tetragonal As3Ba2Pt4Sn [P-4m2, No. 115] by r2SCAN → Im ε_inter at ħω = 0.5 eV 81, Im ε_inter at ħω = 0.75 eV 29, Im ε_inter at ħω = 1 eV 21, Im ε_inter at ħω = 1.25 eV 18, Im ε_inter at ħω = 1.5 eV 18, Im ε_inter at ħω = 2 eV 12
tetragonal Cu2InLu2 [P4/mbm, No. 127] by r2SCAN → Im ε_inter at ħω = 0.5 eV 55, Im ε_inter at ħω = 0.75 eV 31, Im ε_inter at ħω = 1 eV 30, Im ε_inter at ħω = 1.25 eV 27, Im ε_inter at ħω = 1.5 eV 21, Im ε_inter at ħω = 2 eV 16